Calculated properties

a shorted capacitor of tetragonal (P4mm) KNbO3 (001) between LaO-ended LaNiO3(001) electrodes, 17 cation planes thick, ending in NbO2, cubic perovskite LaNiO3 strained to fit the film, abrupt single-domain model | r2SCAN+rVV10 (remark: not checked against measurements; sensitive to the k-mesh; carriers spilled into the film in r2SCAN+rVV10, so barriers and fields reflect a pinned band edge, not the interface; rough, as the potential in the film isn't linear) | dielectric displacement at the film centre: 15.4 μC cm⁻²
a shorted capacitor of tetragonal (P4mm) KNbO3 (001) between Al(001) electrodes, 17 cation planes thick, ending in NbO2, fcc Al strained to fit the film, abrupt single-domain model | r2SCAN+rVV10 (remark: not checked against measurements; sensitive to the k-mesh; carriers spilled into the film in r2SCAN+rVV10, so barriers and fields reflect a pinned band edge, not the interface) | dielectric displacement at the film centre: 35.6 μC cm⁻²
MFM capacitor of tetragonal (P4mm) PbTiO3 (001) with its TiN(001) top and bottom electrodes shorted, 17 cation planes thick, ending in TiO2, rock-salt TiN strained to fit the film, abrupt single-domain model | r2SCAN+rVV10 (remark: not checked against measurements; the electrode is strained by up to 8.1%; sensitive to the k-mesh; carriers spilled into the film in r2SCAN+rVV10, so barriers and fields reflect a pinned band edge, not the interface) | dielectric displacement at the film centre: 78.9 μC cm⁻²
short-circuited TiN(111)/wz-AlN(0001)/TiN(111) heterostructure with each electrode terminated by its Ti plane, 6 cation planes thick, rock-salt TiN strained to fit the film, abrupt single-domain model | r2SCAN+rVV10 (remark: not checked against measurements; the film is so thin that its interfaces distort its middle; sensitive to spin) | dielectric displacement at the film centre: 137.4 μC cm⁻²